DFT results

transition-state theory on rev-vdW-DF2//r²SCAN+rVV10 gives the reaction [C4H11O3Si]* + Ru(tmm)(CO)3 → [C4H11O3Si]Ru(tmm)(CO)2* + CO (Ru(tmm)(CO)3 = tricarbonyl(trimethylenemethane)ruthenium) at a full inhibitor layer of butyltrihydroxysilane (bound by Si(nBu)(OH)3 → SiC4H11O3* + H*; 2.8 per nm²), less one molecule per cell, on methylated a-SiO2 slab modeling SiOCH, bearing 2.8 Si-CH3 groups and 1.4 OH groups per nm² (at a gas pressure of 10 Pa, in a 1.45 nm² simulation cell) (remark: not checked against measurements; an unconfirmed saddle; one patch of a glass that a learned potential made; the slab may have a lower form; with estimated vibrations) a k_B T² d ln k/dT for the reaction from the adsorbed state at 250 °C of 1.92 eV, a lg(k/s⁻¹) for the reaction starting from the adsorbed state, 250 °C of -5.4, a log k_b (base 10, backward reaction, s⁻¹) at 250 °C of 8.3 and a log10 of the reaction probability at 250 °C of -17.5. transition-state theory on optB88-vdW//r²SCAN+rVV10 predicts that the reaction [C2H3O2]* + MoCl5 → Cl* + [C2H3O2]MoCl4* at a full inhibitor layer of acetic acid (bound by AcOH + OH* → C2H3O2* + H2O; 5.4 per nm²) on amorphous Al2O3 surface with an OH density of 7.2 nm⁻² (at a gas pressure of 10 Pa, in a 1.11 nm² simulation cell) (remark: not checked against measurements; an unconfirmed saddle; one patch of a glass that a learned potential made; other bonds change too; the reference layer relaxed to a lower form; the slab has a lower form; with estimated vibrations) has a k_B T² d ln k/dT for the reaction from the adsorbed state at 400 °C of 2.12 eV, a lg(k/s⁻¹) for the reaction starting from the adsorbed state, 400 °C of -2.7, a log k_b (base 10, backward reaction, s⁻¹) at 400 °C of 4.7 and a log10 of the one-way (forward) rate per site in s⁻¹ at 400 °C, with no reverse reaction of -9.5. transition-state theory on optB88-vdW//r²SCAN+rVV10 predicts that the reaction [C6H3N3]H* + RuO4 → [C6H3N3]ORuO2(OH)* at a full inhibitor layer of benzotriazole (bound by benzotriazole + NH2* → C6H4N3* + NH3; 3.4 per nm²), less one molecule per cell, on amorphous Si3N4 with surface densities of 4.3 NH2 and 4.3 NH per nm² (at a gas pressure of 10 Pa, in a 1.16 nm² simulation cell) (remark: not checked against measurements; its edge-sharing tetrahedra may be unusually reactive; one patch of a glass that a learned potential made; the slab has a lower form; with estimated vibrations) has a k_B T² d ln k/dT for the reaction from the adsorbed state at 250 °C of 1.07 eV, a lg(k/s⁻¹) for the reaction starting from the adsorbed state, 250 °C of 1.6, a log k_b (base 10, backward reaction, s⁻¹) at 250 °C of -2.8 and a log10 of the reaction probability at 250 °C of -7.1. transition-state theory on r²SCAN+rVV10 gives the reaction phenol → OPh* + H* (by O-H scission) on bare (110) face of tungsten (at a gas pressure of 10 Pa, in a 1.13 nm² simulation cell) (remark: this method missed its lab check on sticking probabilities) a k_B T² d ln k/dT for the reaction from the adsorbed state at 250 °C of 0.20 eV, a lg(A/s⁻¹) for the forward reaction of the adsorbed reactant, T = 250 °C of 13.0, a lg(k/s⁻¹) for the reaction starting from the adsorbed state, 250 °C of 11.1, a log k_b (base 10, backward reaction, s⁻¹) at 250 °C of -0.7 and a log10 of the reaction probability at 250 °C of 0.0. transition-state theory on optB88-vdW//r²SCAN+rVV10 predicts that the reaction Hhfac → C5HF6O2* + H* (by C-H scission; Hhfac = hexafluoroacetylacetone (enol)) on bare Ru(0001) (1.01 nm² cell, gas at 10 Pa) (remark: r2SCAN+rVV10 missed its lab check on sticking probabilities) has a k_B T² d ln k/dT for the reaction from the adsorbed state at 250 °C of 0.66 eV, a lg(k/s⁻¹) for the reaction starting from the adsorbed state, 250 °C of 7.5, a log k_b (base 10, backward reaction, s⁻¹) at 250 °C of 6.8 and a log10 of the reaction probability at 250 °C of 0.0.